the aqueous-phase reaction between H2O2 and Ge(OH)3(OGeH3) forming Ge(OH)3(OOH) and GeH3(OH) (purely implicit solvation in pure water, undissociated molecules at 1 M) was studied in r2SCAN-D4/SMD//B3LYP-D4 (remark: checked against only a few measurements), where its Gibbs energy of reaction at 25 °C equals 16.0 kJ/mol.
Within r²SCAN, an O atom (bonded to 2 In and 1 Ga; 3.02 Å from the defect) at an O vacancy holding one H (charge +1; as H on metal; the missing O was bonded to 3 In and 1 Zn; nearest metals Zn at 1.9 Å, In at 2.0 Å, In at 2.4 Å, In at 2.4 Å and Ga at 3.5 Å) in glassy InGaZnO4 (remark: such values missed their lab check; a learned potential made the glass) is found to have a quadrupole coupling C_Q of ¹⁷O of 5.65 MHz and a field-gradient asymmetry η of 0.10.
Within LDA on r2SCAN+rVV10 geometries, a free-standing (001) film of 6 cation layers cut from polar orthorhombic (Pca21) HfO2 (polar axis c, 1×2 cell, with 2 × (OH⁻ added on the positive face and H⁺ added on the negative face), doped with 1 Ca for Hf and 1 O vacancy per 52 Å² cell, dopants in the outermost cation layer at the polarization's positive face) (remark: the same calculation in r2SCAN+rVV10 missed its lab check) is found to have a segregation energy from the film's middle (negative if favorable) of -0.452 eV per Ca.
gaseous CH2FBr (name: bromofluoromethane) was studied in ωB97M-V//ωB97X-D3(BJ), where its Br 4p share of the extra electron's orbital in the fragmented anion equals 95 % and its root-mean-square radius of the extra electron's orbital in the fragmented anion equals 1.5 Å.
Within HSE06, interstitial C in α-Al2O3 (R-3c) (net spin 1 μB at charge +1 and 0 μB at charge 0, in a metastable form at charge 0) (remark: one charge is never the lowest (negative U)) is found to have a transition level above valence band (+1/0) of 4.31 eV and a transition level below conduction band (+1/0) of 3.81 eV.
a freestanding Hf0.5Zr0.5O2 membrane with (110) faces and 8 cation layers, derived from the polar oIII polymorph (Pca2_1) (spontaneous polarization along c, Hf/Zr/Hf/Zr plane sequence, top and bottom surfaces each with 4 H2O added per 37 Å²) was studied in r2SCAN+rVV10 (remark: not checked against measurements), where its mean cation Bader charge in cation layer 1 (counted from the surface, mean of both faces) equals 2.69 e, its mean cation Bader charge in cation layer 2 (counted from the surface, mean of both faces) equals 2.67 e, its mean cation Bader charge in cation layer 3 (counted from the surface, mean of both faces) equals 2.68 e and its mean cation Bader charge in cation layer 4 (counted from the surface, mean of both faces) equals 2.67 e.
Within ωB97M-V without VV10//ωB97X-D3(BJ), gaseous Cu(CO) (name: carbonylcopper) is found to have a dipole moment of 1.27 D.
COOH* on Si-terminated TiSi2(021) (C49 phase, cell with a < c < b) was studied in r2SCAN+rVV10//rev-vdW-DF2 (remark: the same calculation in rev-vdW-DF2 missed its lab check), where its formation energy (against H2O(g), CH4(g) and H2(g)) equals 1.23 eV.
Interstitial H next to interstitial N in monoclinic HfO2 (P21/c) (charge 0, C1 symmetry, atom: the defect's N, with 1 H, 1 O and 3 Hf as neighbours) was studied in r²SCAN, where its single-atom (Einstein) wavenumber (stiffest axis, with all other atoms held) equals 996 cm-1, its single-atom (Einstein) wavenumber (middle axis, with all other atoms held) equals 688 cm-1 and its single-atom (Einstein) wavenumber (softest axis, with all other atoms held) equals 538 cm-1.
The reaction C2H5* → H* + C2H4(g) (β-hydride elimination; the group's β H atom goes to a surface As atom that is bonded to its site) at a threefold atom at the trench's edge and the dimer atom that it bears (Ga-C2H5 and bare As) on otherwise bare β2(2×4)-reconstructed GaAs(001) surface (2.55 nm² slab cell) was studied in r2SCAN+rVV10, where its length of the new H-As bond in the product equals 1.51 Å.
Within r2SCAN+rVV10, the etch step (*Ge)(*GeH)2GeH + HCl(g) → (*Ge)(*GeH)2GeCl + H2(g) (HCl replacing H) on Ge(110) with a monolayer of H (one on each outermost Ge atom) (periodic slab with a lateral area of 1.36 nm²) (remark: its k-points omit Γ, so the gap may be too wide) is found to have a lowest unoccupied level of the slab (after the step, with any gaseous product gone, relative to vacuum) of -3.07 eV.
oxygen vacancy (V_O) in amorphous gallium zinc oxide with Ga:Zn = 1:2 (156-atom model no. 2) was studied in HSE06 + transition-state theory with r2SCAN prefactors (remark: a learned potential made the glass; not checked against measurements; corrected for the glass's own relaxation), where its activation energy of the defect's diffusivity (charge +2, 100 to 400 °C) equals 1.83 eV and its log10 of the diffusivity's Arrhenius prefactor in cm²/s (charge +2, 100 to 400 °C) equals -2.5.
Within RPBE on r2SCAN geometries, the generalized stacking fault at half of the 1/6[11-2] displacement on (111) in a random fcc Cu0.917Ti0.083 alloy (no segregation) (remark: not checked against measurements; a lower, probably false magnetic state was set aside) is found to have a generalized stacking fault energy of 135 mJ/m².
Within HSE06 ΔSCF on r2SCAN+rVV10 geometries, a C atom (in C2H6GaO; bonded to 3 H and C) of the adsorbed product of the step O-GaEt2* + H2O → O-GaEt(OH)* + C2H6 (earlier: GaEt3 binds at O-H and loses Et as C2H6) on α-cristobalite SiO2(101) surface with 4.9 single silanol groups per nm² (θ = 0.61 nm⁻²) (remark: not checked against measurements; the product may have lower forms) is found to have a core-level C 1s binding-energy shift (relative to C bonded to 3 H and C in gaseous GaEt3) of -0.08 eV.
A free-standing 1.24 nm thick (100) film of CoSi2 (Fm-3m) (9 atomic layers, both faces Si-terminated, with 7.1 H atoms/nm² adsorbed in an ordered layer on the top face) was studied in r²SCAN (remark: not checked against measurements), where its adsorption energy per H atom (against ½ H2, negative if bound, without zero-point energy) equals -0.67 eV.
Within rev-vdW-DF2, TaCl5 adsorbed on θ-TaN(0001), with a full layer of NH in the places of the next N (coverage 1.12 per nm², intact) (remark: not checked against measurements; an idealized termination) is found to have an adsorption energy (negative if bound) of -0.77 eV.
Within r2SCAN+rVV10, the reaction Si-O + HF → Si-F + H-O of one molecule with one Si-O bond in SiO2 glass with six Si atoms per OH group (represented by Si36O75H6) (transition state for attack on a representative 1.62 Å Si–O bond, attacked Si coordinated by 4 O, leaving O by 2 Si at 131° to that bond) (remark: the glass is a bond-switching model; the attacked bond doesn't fully break) is found to have an imaginary wavenumber with the rest of the glass held still of 416 cm-1, a distance from the attacked Si to the leaving O of 1.74 Å, a distance from the attacked Si to the molecule's F of 2.01 Å, a distance from the molecule's F to the transferred H of 1.30 Å and a distance from the leaving O to the transferred H of 1.11 Å.
the gas-phase reaction Ir(MeCp)(chd) + NH3 → Ir(NH2)(chd) + MeCpH (chd: 1,3-cyclohexadiene) was studied in transition-state theory on r2SCAN-D4//PBE0-D3(BJ) (remark: not checked against measurements; the saddle lies below the separated products; the barrier from the reactants' complex may be much higher), where its log10 of the rate per molecule in s⁻¹ under 100 Pa of the co-reactant (200 °C) equals -12.4, its log10 of the rate per molecule in s⁻¹ under 100 Pa of the co-reactant (300 °C) equals -9.9 and its log10 of the rate per molecule in s⁻¹ under 100 Pa of the co-reactant (400 °C) equals -8.1.
Within PBE0-D3(BJ)//ωB97X-D3(BJ), the gas-phase dissociative ionization e⁻ + RuMeCl2 → RuCl2⁺ + CH3 + 2 e⁻ (remark: not checked against measurements) is found to have a thermochemical threshold energy at 0 K of 11.56 eV.
interstitial H in amorphous In-Ga-Zn-O with an In:Ga:Zn atomic ratio of 2:3:1 was studied in DD-PBE0 (remark: a learned potential made the glass; not checked against measurements; some of its traps are shallow in r2SCAN, and may ionise in a larger cell), where its standard deviation over samples of the transition level (+1/-1, between each charge's most stable site) equals 0.19 eV.
Within r2SCAN+rVV10, the reaction Mo(CO)6 → Mo(CO)5* + CO on H-terminated 4H-SiC(0001) (one H per surface Si atom) (lateral cell area: 0.98 nm²) (remark: not checked against measurements; on the hexagonally stacked one of this polytype's two terraces) is found to have a reaction energy (from the separated reactants to the adsorbed products) of 0.79 eV, a reaction energy (from the separated reactants to the separated products) of 0.94 eV and a desorption energy of the gaseous product of 0.15 eV.
Within PBE0-D3(BJ)//ωB97X-D3(BJ), the ionizing electron collision that splits a free PtO molecule to give O + Pt⁺ + 2e (remark: not checked against measurements; includes a large, rough spin-orbit shift) is found to have a thermochemical threshold energy at 0 K of 12.90 eV.
Within HSE06-D3(BJ)//r2SCAN+rVV10, the etch step (*Si)SiF3 + H2O(g) → *SiH + SiF3(OH)(g) (H2O breaking the last Si-Si back bond; once the site has reacted with 2 F2) on (2×1)-reconstructed Si(100) surface with each dimer atom capped by a single F (periodic slab with a lateral area of 1.18 nm²) (remark: its k-points omit Γ, so the gap may be too wide) is found to have a computed gap of the thin slab with its surface states (before the step) of 2.08 eV, a highest occupied level of the slab (before the step, relative to vacuum) of -7.27 eV and a lowest unoccupied level of the slab (before the step, relative to vacuum) of -5.18 eV.
the reaction Mo(PF3)* → Mo* + PF3* on Si-terminated tetragonal MoSi2(112) was studied in RPBE//rev-vdW-DF2 (remark: this method puts whole depositions too far uphill), where its reaction energy (each species adsorbed separately) equals 1.43 eV.